Computed values

BaBr3CaCl4Cs4I (Amm2) / r2SCAN (remark: doubtful: the cell and its end members may not have kept one structure) / alloy formation enthalpy from the Amm2 parent compounds Cs4Ca2Cl4IBr3 and Cs4Ba2Cl4IBr3: -3.809 meV/atom